compound & symmetry & system & theory & result & measured \\
\hline
Ag₂CdGeSe₃Te & Cm & -1% strain applied along the [100] axis & SOGGA & E_strain 0.352 meV atom⁻¹; uniaxial stress σ (positive in tension) -0.440 GPa & - \\
intermetallic Re₃Fe₂Ni₂ & Imm2 & under 15 GPa & PET-OMat-S (machine-learned potential) & volume per atom 12.1 Å^3/atom & - \\
CuAgGa₂Se₄ (copper silver gallium selenide) & P1 & - & PET-OMAD-S (machine-learned potential) & speed of sound (shear waves, polycrystal) 1.833 km s⁻¹; Θ_D (elastic) 215.5 K & - \\
intermetallic Nb₂Mn₃Co & R3̄m & - & PBEsol & reflectivity at 589 nm 63.14 %; index of refraction at 589 nm 3.566; imaginary part of the refractive index at 589 nm 4.225; index of refraction at 193 nm 1.001; imaginary part of the refractive index at 193 nm 2.872 & - \\
Ga2Al2BSb5 & R3m & - & PET-OMAD-S (machine-learned potential) & enthalpy of formation 0.08 eV/atom & - \\
silver tetrathioarsenate (Ag₃AsS₄) & Pmn2₁ & under 0.5 GPa & HSE06 & theoretical band gap 1.73 eV & - \\
CaMgZnSi₂ (calcium magnesium zinc silicide) & I4̄m2 & cell parameters taken from CaAgZnSi₂ & WC & theoretical band gap 0.00 eV & - \\
Ag2ZnSiS4 & I-4 & -4.5% biaxial strain in the (001) plane, other dimensions held & r²SCANh & theoretical band gap 3.12 eV & unstrained Ag2ZnSiS4 (monoclinic, Pc): band gap 3.28 eV (direct) \\